Calculated properties

formula & symmetry & theory & V/N [Å³/atom] \\
\hline
C$_{20}$H$_{15}$BrN$_{2}$OS & P$\bar{1}$ & r²SCAN+rVV10 & 10.6 \\
HfTaC$_{2}$ & P4/mmm & r2SCAN & 11.7 \\
Ti$_{4}$RhIr$_{2}$ & R$\bar{3}$m & r2SCAN & 16.2 \\
NaSr2DyF8 & I-4m2 & r2SCAN & 14.7 \\
CaYPd$_{2}$Ga$_{2}$ & P$\bar{3}$m1 & r2SCAN & 20.8 \\
Y$_{6}$PtSe$_{4}$ & Cmcm & r2SCAN & 24.9 \\
pentacopper silicide & Cmmm & r2SCAN & 11.6 \\
CdIrCl$_{6}$ & C2 & r²SCAN+rVV10 & 24.4 \\
Cr$_{3}$MnB$_{4}$ & Pmm2 & r2SCAN & 8.3 \\
FeCm$_{4}$OS$_{6}$ & P6$_{3}$mc & r2SCAN & 20.4 \\
EuPb2Bi & P4/mmm & r²SCAN+rVV10 & 29.9 \\
TiCoNi$_{2}$ & I4/mmm & r2SCAN & 11.6 \\